Computed values

compound	symmetry	system	theory	result	observed
monoclinic Y2O3	C2/m	Si substituting for O (site 3 of 5), 1 in 27	r²SCAN+D3(BJ)-ATM	theoretical widest gap near the Fermi level 1.711 eV; theoretical gap between filled and empty levels 0.839 eV	undoped Y2O3 (Ia-3): band gap = 5.8 eV
ZnSbI	Cmcm, #63	sheet, 1-layer	r²SCAN+rVV10	electron affinity 4.00 eV	-